First-principles data

When the recoil ejection of Br from the surface of hydroxylated monoclinic HfO2(001), with 7.6 bridging OH per nm², then modified (OH replaced by Br: 3.8 per nm²) (kick along the outward normal to the Br atom, which has 2 Br-Hf bonds to the surface and lies 0.87 Å below the highest atom, 1.06 nm² cell at 0 K, one trajectory after a recoil of 6.37 eV) is calculated with r2SCAN molecular dynamics (remark: the fragment may still share charge with the slab where its flight was stopped), the potential energy change ΔV at 13.3 fs along the trajectory is 0.64 eV, the potential energy change ΔV at 28.3 fs along the trajectory is 1.79 eV, the potential energy change ΔV at 43.3 fs along the trajectory is 2.75 eV, the potential energy change ΔV at 61.3 fs along the trajectory is 3.59 eV, the potential energy change ΔV at 82.3 fs along the trajectory is 4.23 eV and the potential energy change ΔV at 106.3 fs along the trajectory is 4.69 eV. We ran r2SCAN molecular dynamics on the recoil ejection of Mo from the surface of clean Mo(100) + 5.1 N/nm² (kick along the outward normal to the Mo atom, which has 9 Mo-Mo and 2 Mo-N bonds to the surface and lies 0.44 Å below the highest atom, 0.79 nm² cell at 0 K, one trajectory after a recoil of 7.589 eV) and found that its potential energy change ΔV at 188.15 fs along the trajectory is 6.76 eV and its potential energy change ΔV at 261.13 fs along the trajectory is 6.93 eV. We ran r2SCAN molecular dynamics on one impact of a neutral 25 eV Ar atom on surface obtained by adding 13.5 F atoms per nm² to pristine Si(100) with tilted dimers in p(2×2) order (incident along the normal, aimed at a point 0.1 Å from the highest atom, which is F, on a line that passes 0.10 Å from F 1.0 Å above the top and 1.01 Å from Si 0.2 Å below the top, slab at 0 K, depths below the host's highest atom, negative above it) (remark: one trajectory, not a mean) and found that its potential energy change ΔV at 97.8 fs along the trajectory is 13.28 eV, its potential energy change ΔV at 176.2 fs along the trajectory is 14.88 eV, its potential energy change ΔV at 251.2 fs along the trajectory is 12.88 eV, its potential energy change ΔV at 281.2 fs along the trajectory is 11.35 eV, its potential energy change ΔV at 341.2 fs along the trajectory is 11.87 eV and its potential energy change ΔV at 383.2 fs along the trajectory is 10.82 eV. We ran r2SCAN molecular dynamics on the recoil ejection of AlO from the surface of clean Al(110) + 2.2 O/nm² (kick along the outward normal to the group AlO as a whole with ligands that it shared with its neighbours, which has 6 Al-Al, 1 Al-O and 2 O-Al bonds to the surface and whose Al lies 1.29 Å below the highest atom, 0.90 nm² cell at 0 K, one trajectory after a recoil of 8.59 eV) and found that its potential energy change ΔV at 108.7 fs along the trajectory is 5.78 eV, its potential energy change ΔV at 147.5 fs along the trajectory is 5.90 eV, its potential energy change ΔV at 150.5 fs along the trajectory is 5.68 eV, its potential energy change ΔV at 153.5 fs along the trajectory is 5.49 eV and its potential energy change ΔV at 156.5 fs along the trajectory is 5.37 eV. When the recoil ejection of TiF from the surface of fluorinated anatase TiO2(101), with 5.2 terminal F and 5.2 bridging F per nm² (kick along the outward normal to the group TiF as a whole with ligands that it shared with its neighbours, which has 5 Ti-O and 1 F-Ti bonds to the surface and whose Ti lies 2.80 Å below the highest atom, 1.16 nm² cell at 0 K, one trajectory after a recoil of 24.8 eV) is calculated with r2SCAN molecular dynamics, the potential energy change ΔV at 58.51 fs along the trajectory is 11.35 eV, the potential energy change ΔV at 73.94 fs along the trajectory is 11.00 eV, the potential energy change ΔV at 89.27 fs along the trajectory is 13.38 eV, the potential energy change ΔV at 109.56 fs along the trajectory is 12.21 eV and the potential energy change ΔV at 130.07 fs along the trajectory is 11.49 eV. We ran r2SCAN molecular dynamics on the recoil ejection of GeH from the surface of H-covered Si₀.₅Ge₀.₅(100)(2×1) (two H per dimer, one on each atom) (kick along the outward normal to the group GeH as a whole, which has 3 Ge-Si bonds to the surface and whose Ge lies 1.49 Å below the highest atom, 1.22 nm² cell at 0 K, one trajectory after a recoil of 9.832 eV) and found that its potential energy change ΔV at 113.13 fs along the trajectory is 6.76 eV, its potential energy change ΔV at 141.83 fs along the trajectory is 7.02 eV and its potential energy change ΔV at 176.63 fs along the trajectory is 7.18 eV. When one impact of a neutral 5 eV H atom on clean TiN(100) surface (incident along the normal, on a line that passes 1.08 Å from N at the top and 1.12 Å from Ti 0.2 Å below the top, slab at 0 K, depths below the host's highest atom, negative above it) is calculated with r2SCAN molecular dynamics (remark: the total energy wasn't well conserved; one trajectory, not a mean; leaves out the loss to the electrons, which may be larger), the potential energy change ΔV at 0.3 fs along the trajectory is -0.49 eV, the potential energy change ΔV at 2.2 fs along the trajectory is -0.85 eV, the potential energy change ΔV at 4.1 fs along the trajectory is -0.97 eV, the potential energy change ΔV at 6 fs along the trajectory is 0.72 eV, the potential energy change ΔV at 8.7 fs along the trajectory is 1.58 eV and the potential energy change ΔV at 11.2 fs along the trajectory is 1.60 eV. We ran r2SCAN molecular dynamics on one impact of a neutral 25 eV Ne atom on bare W(110) (incident along the normal, on a line that passes 0.87 Å from W at the top and 0.84 Å from W 2.1 Å below the top, slab at 0 K, depths below the host's highest atom, negative above it) (remark: one trajectory, not a mean) and found that its potential energy change ΔV at 0.8 fs along the trajectory is -0.02 eV, its potential energy change ΔV at 5 fs along the trajectory is 0.02 eV, its potential energy change ΔV at 9.3 fs along the trajectory is 0.33 eV, its potential energy change ΔV at 13.5 fs along the trajectory is 2.06 eV, its potential energy change ΔV at 18.3 fs along the trajectory is 13.62 eV and its potential energy change ΔV at 20.5 fs along the trajectory is 17.43 eV. When the recoil ejection of Zr from the surface of fluorinated monoclinic ZrO₂(001) with 7.5 bridging F per nm² (kick along the outward normal to the Zr atom, which has 4 Zr-O and 2 Zr-F bonds to the surface and lies 1.14 Å below the highest atom, 1.07 nm² cell at 0 K, one trajectory after a recoil of 13.94 eV) is calculated with r2SCAN molecular dynamics, the potential energy change ΔV at 141.26 fs along the trajectory is 9.72 eV, the potential energy change ΔV at 186.18 fs along the trajectory is 9.80 eV and the potential energy change ΔV at 235.54 fs along the trajectory is 10.22 eV. When one impact of a neutral 15 eV Ar atom on a-SiO₂ surface with 4.1 Si-CH₃ moieties per nm² (incident along the normal, aimed at a point 0.1 Å from the middle of the widest gap between the top atoms, on a line that passes 1.83 Å from O 1.7 Å below the top and 1.53 Å from O 2.5 Å below the top, slab at 0 K, depths below the host's highest atom, negative above it) is calculated with r2SCAN molecular dynamics (remark: the total energy wasn't well conserved; one trajectory, not a mean; a learned potential made the glass), the potential energy change ΔV at 52.3 fs along the trajectory is 6.08 eV, the potential energy change ΔV at 56.8 fs along the trajectory is 7.21 eV, the potential energy change ΔV at 107.8 fs along the trajectory is 5.64 eV, the potential energy change ΔV at 175.3 fs along the trajectory is 5.59 eV, the potential energy change ΔV at 296.8 fs along the trajectory is 4.86 eV and the potential energy change ΔV at 392.8 fs along the trajectory is 3.63 eV. We ran r2SCAN molecular dynamics on the recoil ejection of H from the surface of GaAs(100)-(2×2), ending in As dimers with one H each (kick along the outward normal to the H atom, which has 1 H-As bond to the surface and is outermost, 1.28 nm² cell at 0 K, one trajectory after a recoil of 3.245 eV) and found that its potential energy change ΔV at 2.31 fs along the trajectory is 1.12 eV, its potential energy change ΔV at 5.51 fs along the trajectory is 2.37 eV, its potential energy change ΔV at 10.48 fs along the trajectory is 2.85 eV and its potential energy change ΔV at 17.6 fs along the trajectory is 3.03 eV. We ran r2SCAN molecular dynamics on the recoil ejection of AlF from the surface of rearranged form of amorphous Al2O3 with F, then modified (O replaced by 2 F: 0.9 per nm²) (kick along the outward normal to the group AlF as a whole with ligands that it shared with its neighbours, which has 3 Al-O, 1 Al-F and 1 F-Al bonds to the surface and whose Al lies 3.95 Å below the highest atom, 1.11 nm² cell at 0 K, one trajectory after a recoil of 27.5 eV) (remark: a learned potential made the glass) and found that its potential energy change ΔV at 56.03 fs along the trajectory is 15.38 eV, its potential energy change ΔV at 69.13 fs along the trajectory is 16.20 eV, its potential energy change ΔV at 82.38 fs along the trajectory is 16.30 eV, its potential energy change ΔV at 97.37 fs along the trajectory is 16.91 eV and its potential energy change ΔV at 114.3 fs along the trajectory is 17.04 eV.